When Ta4GaTe4Se4 in F-43m is calculated with r²SCAN, the charge-current spin polarization P_j (majority spin positive) is 36 %, the lowest Drude plasma frequency in any crystal direction is 0.55 eV, the plasma frequency maximized over polarization directions is 0.55 eV, the electron mean free path–resistivity product λρ_0 is 133.9 10⁻¹⁶ Ω m², the best-axis resistivity scaling figure of merit ρ_0 × λ is 133.9 10⁻¹⁶ Ω m² and the (ρλ)_max (worst axis) is 133.9 10⁻¹⁶ Ω m². When the (210) surface of Sc3PbB in Pm-3m is calculated with r²SCAN, the surface energy γ is 1.75 J/m². When TiSe5 in Cmcm is calculated with r²SCAN, the daylight transmittance at a film thickness of 10 nm is 40 %, the plasmonic figure of merit −ε′/ε″ at 633 nm is 0.12, the reflectance (633 nm) is 51 %, the reflectance difference between polarizations at 633 nm is 33 points, the mean interband contribution to Im ε between 800 and 2500 nm is 25.8 and the ⟨σ_abs⟩/V over the 700–1350 nm band for a small sphere in H₂O is 2.9 μm² per μm³. When EuLi2SiSe4(101) in I-42m is calculated with r²SCAN, the surface energy γ is 0.51 J/m². When Y3Ge2 in P4/mbm is calculated with PBEsol, the ω_ln is 13.7 meV, the London penetration depth λ_L in the clean limit is 94 nm, the intrinsic coherence length ξ_0 is 64 nm, the Fermi-surface variation of the superconducting energy gap Δ is 82 % and the twice the first moment of the Eliashberg function α²F(ω) is 163 meV². When Ga2Ag6La in P4/mmm is calculated with Meep, on r2SCAN, the ER of the wire-grid polarizer (WGP) at 193 nm is 8.6 dB and the optical transmission through the wire-grid polarizer (WGP) at 193 nm is 23 %. When Zn2GeS4 in I-4 is calculated with DD-r2SCANH with spin-orbit coupling, the theoretical bandgap is 3.50 eV. When Mg3SeS2(01-11) in P-3m1 is calculated with r2SCAN+rVV10, the surface energy γ is 0.76 J/m².